Q: What does DD-RSH-CAM give for a Be_Mo center in 2H-MoTe2 [P63/mmc]?
A: The shortest Be–Te bond length, q = +1 is 2.50 angstrom, the Be dopant offset from the lattice site at q = +1 is 1.35 angstrom, the shortest Be–Te bond length, q = 0 is 2.53 angstrom, the Be dopant offset from the lattice site at q = 0 is 1.30 angstrom, the shortest Be–Te bond length, q = -1 is 2.53 angstrom and the Be dopant offset from the lattice site at q = -1 is 1.35 angstrom.